Within LAK ΔSCF on r2SCAN geometries, an O atom (neighbours Ga at 1.84 Å (which has 4 O), Ga at 1.92 Å (4 O), In at 2.24 Å (5 O), In at 2.46 Å (6 O); 3.13 Å from the defect) at an O vacancy (charge +2; the missing O was bonded to 1 In, 1 Ga and 1 Zn; nearest metals Zn at 1.7 Å, In at 2.1 Å, Ga at 2.9 Å, Zn at 3.2 Å and Zn at 3.5 Å) in a-InGaZnO₄ model prepared by cooling at 270 K/ps (remark: not checked against measurements; a learned potential made the glass; includes a lasting rearrangement of the glass; without the cell's charged background, about 0.2 eV higher per unit of positive charge) is found to have a ΔBE(O 1s) relative to the O mean in the defect-free film of 1.06 eV. An O atom (bonded to 2 Zr at 1.97 to 2.00 Å with an angle of 144°; 6.2 Å from the defect's centre; 5.1 Å into the amorphous ZrO2 from the interface) at an O vacancy (charge 0; 1.7 Å into the amorphous ZrO2 from the interface) in a stack of amorphous ZrO₂ film on amorphous Al₂O₃ was studied in HSE06 ΔSCF (remark: atoms' shifts narrowly missed their lab check; one small model of the interface), where its XPS binding-energy shift of O 1s from the same atom's defect-free value equals 0.00 eV. An O atom (bonded to 1 W at 1.74 Å and 1 Ga at 2.01 Å with an angle of 140°; bonded to the added W; 6.1 Å into the amorphous InGaZnO4 from the interface) at W on Ga's site with added H (charge +4; 5.9 Å into the amorphous InGaZnO4 from the interface) in a stack of amorphous InGaZnO₄ capped with amorphous SiO₂ (model no. 2) was studied in HSE06 ΔSCF (remark: atoms' shifts narrowly missed their lab check; one small model of the interface; includes a wider rearrangement of the stack), where its O 1s binding energy shift relative to the average inside the defect-free amorphous InGaZnO₄ equals 1.38 eV. An O atom (bonded to C and Al, and to Rh of the surface) of intact adsorbed AlMe2(OiPr) on bare Rh(111) (coverage 1.01 per nm²) was studied in r2SCAN ΔSCF on r2SCAN+rVV10 geometries (remark: not checked against measurements; partly dissociated, with a bond stretched by over 18%; at best metastable, as a reacted form is lower), where its core-level O 1s binding-energy shift (relative to O bonded to C and Al in gaseous AlMe2(OiPr), after adding the adsorbate-free surface's work function) equals -0.65 eV, its initial-state part of the O 1s shift (relative to O bonded to C and Al in gaseous AlMe2(OiPr), after adding the adsorbate-free surface's work function) equals 2.05 eV and its final-state (screening) part of the O 1s shift (relative to O bonded to C and Al in gaseous AlMe2(OiPr), after adding the adsorbate-free surface's work function) equals -2.70 eV. As on Si's site in α-quartz SiO2 (space group P3221) (charge -1, atom: O with 1 Si at 1.57 Å and 1 As at 1.94 Å, 1.9 Å from the defect) was studied in HSE06 ΔSCF on r2SCAN geometries (remark: such values missed their lab check), where its binding-energy shift of the O 1s photoemission peak from its position in the defect-free material equals -3.26 eV. An O atom (in C5MoO5; bonded to C, and to Ru of the surface; one of 2 alike) of reacted Mo(CO)6 (split into C5MoO5 (on Al and Ru) and CO (on Al and Ru)) on bare RuAl(110) surface (surface coverage 1.00 nm⁻²) was studied in r2SCAN ΔSCF on r2SCAN+rVV10 geometries (remark: not checked against measurements; other products may be lower), where its chemical shift ΔEb of the O 1s photoelectron line against C-bonded O in Mo hexacarbonyl vapour, on adding the substrate's work function before adsorption equals -4.28 eV, its initial-state part of the O 1s shift (relative to O bonded to C in gaseous hexacarbonylmolybdenum, after adding the adsorbate-free surface's work function) equals -1.26 eV and its final-state (screening) part of the O 1s shift (relative to O bonded to C in gaseous hexacarbonylmolybdenum, after adding the adsorbate-free surface's work function) equals -3.02 eV. An O atom (neighbours In at 2.13 Å (which has 5 O), In at 2.16 Å (5 O), In at 2.28 Å (6 O), In at 2.42 Å (5 O); 2.72 Å from the defect) at an O vacancy (charge 0; the missing O was bonded to 4 In; nearest metals In at 1.9 Å, In at 2.1 Å, In at 2.3 Å, In at 2.3 Å and In at 3.4 Å) in amorphous InGaZnO_x (In/Ga/Zn molar ratio 10/1/1) was studied in r2SCAN ΔSCF (remark: not checked against measurements; a learned potential made the glass), where its ΔBE(O 1s) relative to the O mean in the defect-free film equals 0.08 eV. Within PBEsol ΔSCF on r2SCAN geometries, the Si–H complex (Si_Hf–Hᵢ) in monoclinic HfZrO₄ (space group Pc) (polar orthorhombic phase, Hf and Zr in alternate (001) planes, charge +1, atom: O with 1 Hf at 2.01 Å and 2 Zr at 2.03 to 2.13 Å, 1.9 Å from the defect) (remark: such values missed their lab check) is found to have an O 1s BE shift referenced to the same crystallographic site in the pristine host of -0.33 eV and an O 1s binding energy minus its site-averaged value in the defect-free lattice of -0.10 eV. A N-for-O substitution (N_O) in rhombohedral LaAlO₃ (charge -1, atom: O with 2 Al at 1.89 to 1.92 Å and 4 La at 2.52 to 2.84 Å, 3.8 Å from the defect) was studied in HSE06 ΔSCF on r2SCAN geometries (remark: such values missed their lab check), where its binding-energy shift of the O 1s photoemission peak from its position in the defect-free material equals -0.19 eV. An O atom (bonded to 1 H at 0.96 Å, 2 Zn at 1.97 to 2.08 Å and 1 In at 2.22 Å; bonded to the added H; 2.9 Å into the amorphous InGaZn4O7 from the interface) at Al on Zn's site with added H (charge +2; 2.2 Å into the amorphous InGaZn4O7 from the interface) in a stack of amorphous Al₂O₃ film on amorphous InGaZn₄O₇ was studied in r2SCAN ΔSCF on HSE06 geometries (remark: atoms' shifts narrowly missed their lab check; one small model of the interface; includes a wider rearrangement of the stack), where its XPS binding-energy shift of O 1s from the same atom's defect-free value equals 2.45 eV. Zr on La's site in hexagonal La2O3 (space group P-3m1) (charge +1, atom: O with 1 Zr at 2.06 Å, 3 La at 2.41 to 2.44 Å and 1 O at 2.63 Å, 2.1 Å from the defect) was studied in r2SCAN ΔSCF (remark: such values missed their lab check), where its O 1s BE shift referenced to the same crystallographic site in the pristine host equals 0.50 eV, its O 1s binding energy minus its site-averaged value in the defect-free lattice equals 0.63 eV, its initial-state component of the oxygen 1s XPS chemical shift, referenced to the same crystallographic site in the defect-free host equals 0.42 eV and its final-state contribution to the O 1s core-level shift relative to the same site in the perfect crystal equals 0.08 eV. Within LAK ΔSCF on r2SCAN geometries, an O atom (bonded to 2 Hf at 2.10 to 2.20 Å and 2 Ti at 2.23 to 2.41 Å; 2.3 Å from the defect's centre; 1.5 Å into the orthorhombic Hf0.5Zr0.5O2 from the electrode's outer plane that the polarization points towards) at a Ti vacancy (in the electrode's outer plane that the polarization points towards) in a stack of TiN(111)–orthorhombic Hf₀.₅Zr₀.₅O₂–TiN(111) sandwich structure with its oxygen content raised by 5.6 atoms/nm² (remark: atoms' shifts narrowly missed their lab check; one small model of the interface; the oxide has a head-to-head domain wall) is found to have a XPS binding-energy shift of O 1s from the same atom's defect-free value of -0.47 eV. Within r2SCAN ΔSCF, an O atom (neighbours Zn at 2.02 Å (which has 4 O), In at 2.15 Å (5 O), In at 2.17 Å (6 O), Zn at 2.23 Å (5 O); 3.23 Å from the defect) at an O vacancy holding one H (charge +1; as H on metal; the missing O was bonded to 2 In and 2 Zn; nearest metals Zn at 1.8 Å, In at 2.1 Å, In at 2.5 Å, Zn at 2.6 Å and In at 3.1 Å) in amorphous InGaZnO_x (In/Ga/Zn molar ratio 3/1/2) (remark: not checked against measurements; a learned potential made the glass; without the cell's charged background, about 0.2 eV higher per unit of positive charge) is found to have a ΔBE(O 1s) relative to the O mean in the defect-free film of -0.13 eV. An O atom (neighbours In at 2.11 Å (which has 5 O), In at 2.30 Å (6 O), In at 2.31 Å (6 O), Zn at 2.45 Å (5 O)) in amorphous In-Zn-O with In:Zn = 1:1 (defect-free, melt-quenched sample 2) was studied in LAK ΔSCF on r2SCAN geometries (remark: not checked against measurements; a learned potential made the glass), where its ΔBE(O 1s) relative to the O mean in the defect-free film equals -0.34 eV. Within PBEsol ΔSCF on r2SCAN geometries, F on O's site next to Ga on Al's site in α-Al2O3 (space group R-3c) (charge +1, atom: O with 3 Al at 1.88 to 1.98 Å and 1 Ga at 1.89 Å, 1.9 Å from the defect) (remark: such values missed their lab check) is found to have a binding-energy shift of the O 1s photoemission peak from its position in the defect-free material of 0.64 eV. Within r2SCAN ΔSCF, an O atom (neighbours Zn at 1.97 Å (which has 4 O), Zn at 1.98 Å (4 O), Zn at 2.00 Å (4 O), Zn at 2.02 Å (4 O)) in amorphous In-Zn-O with In:Zn = 1:2 (defect-free, melt-quenched sample 1) (remark: not checked against measurements; a learned potential made the glass) is found to have a ΔBE(O 1s) relative to the O mean in the defect-free film of 0.49 eV.